Computed values

the zirconium gallium nitride Zr2GaN (No. 160) was studied in MACE-MPA-0 (machine-learned potential), where its energy of formation equals -1.14 eV/atom.